DFT results

Pd$_{5}$AgGe$_{2}$ (Immm) | r²SCAN | ε$_{2}$^inter(3 eV): 11 | ε$_{2}$^inter(5 eV): 6.4
OsCl$_{4}$ (osmium(IV) chloride) (Cmmm) | r2SCAN+rVV10 | CBM effective mass: 4.30 m0
Rb$_{4}$K$_{3}$O$_{2}$I$_{3}$ (Immm) | r2SCAN + SOC | spin-orbit-induced spin splitting in the valence band: 0.00 meV | spin-splitting coefficient α$_{VB}$: 0.00 eV Å | conduction band spin-splitting energy: 0.00 meV | spin-splitting coefficient α$_{CB}$: 0.00 eV Å
orthorhombic Hf₂NbVGe₂ (Immm) | r²SCAN | bulk resistivity times mean free path along the axis where the product is largest: 21.6 ×10⁻¹⁶ Ω m²
MgTa2B6 (P6/mmm) | r²SCAN | theoretical electronic band gap: 0.00 eV
Y$_{2}$RhSn (P4/mmm) | r²SCAN | E$_{form}$: -0.79 eV atom⁻¹
BaPbOsO$_{6}$ (P312) | r²SCAN | cell volume per atom: 17.0 Å³/atom
SrCaSn (Pnma) | HSE | theoretical minimum direct energy gap: 0.67 eV | theoretical E$_{g}$^SOC: 0.63 eV | theoretical lowest direct bandgap including spin-orbit interaction: 0.63 eV